First-principles data

YHf2N3 [C2/m], point defect C_N (site 1 of 2), substituted fraction x = 1/15; PBEsol; ΔE_sub: 1.87 eV
Mg3Ni5O8 [R-3m], point defect Cu_Ni (site 1 of 3), substituted fraction x = 1/10; r2SCAN (remark: not the ground state); ΔE_sub: 0.89 eV
pyrite platinum diphosphide, point defect Te_P, substituted fraction x = 1/32; rSCAN (remark: doubtful: it includes the strain energy of another functional's geometry); ΔE_sub: 2.58 eV
Rb2PoBr6 [Fm-3m], point defect Te_Po, substituted fraction x = 1/4; PET-MAD-S 1.6 (machine-learned potential); ΔE_sub: 0.68 eV
ZrNiCuAl [F-43m], Ga substituting for Al, 1 in 8; MACE-MPA-0 (machine-learned potential); ΔE_sub: 0.19 eV
HfPtS2Se2 [P-3m1], point defect Br_Se, substituted fraction x = 1/8; PET-OMat-S (machine-learned potential) (remark: doubtful: it includes the strain energy of another functional's geometry); ΔE_sub: 0.47 eV
K2TiNbO6 [P4mm], point defect Mn_Ti, substituted fraction x = 1/4; vdW-DF-cx (remark: doubtful: it includes the strain energy of another functional's geometry); ΔE_sub: 4.80 eV
HfMoFe4 [F-43m], point defect Zr_Hf, substituted fraction x = 1/4; MACE-MPA-0 (machine-learned potential); ΔE_sub: 0.30 eV